First-principles data

MACE-MPA-0 (machine-learned potential) predicts that BaCu2Se4 (I41/a) has an elastic modulus C$_{44}$ of 8.61 GPa, a Poisson's ratio (Voigt–Reuss–Hill average) of 0.382, a polycrystalline longitudinal sound velocity of 3.207 km s⁻¹, a transverse sound velocity v$_{t}$ of the polycrystalline aggregate of 1.402 km s⁻¹ and a Debye temperature from elastic wave velocities of 156.7 K. MACE-MPA-0 (machine-learned potential) gives hexagonal Fe$_{5}$Sc (P6/mmm, hexagonal) an elastic modulus C$_{44}$ of 80.63 GPa, a Poisson's ratio (Voigt–Reuss–Hill average) of 0.236, a polycrystalline longitudinal sound velocity of 5.906 km s⁻¹, a transverse sound velocity v$_{t}$ of the polycrystalline aggregate of 3.472 km s⁻¹ and a Debye temperature from elastic wave velocities of 480.1 K.